DFT results

r2SCAN+U run on Co1 Cs3 O5 Rb3 Zn1 (Cm) finished: me* = 0.43 m_e
r2SCAN+rVV10 run on La3 S6 Y1 (R-3) finished: me* = 2.80 m_e
r2SCAN+rVV10 run on Br7 I1 Zr3 (P3m1) finished: me* = 2.50 m_e
r2SCAN run on Fe2 Se2 Tl1 (Cmcm) finished: me* = 2.40 m_e
r2SCAN+rVV10 run on CsLaIn2Br6 (R3) finished: me* = 33.00 m_e
r2SCAN run on Cr2 Li3 Pu1 S6 (C2/m) finished: me* = 1.90 m_e
r2SCAN+rVV10 run on La1 P1 S4 (P2_1/m) finished: me* = 1.00 m_e
r2SCAN+rVV10 run on Ag2 Br2 Hg1 Se1 (Cmc2_1) finished: me* = 0.29 m_e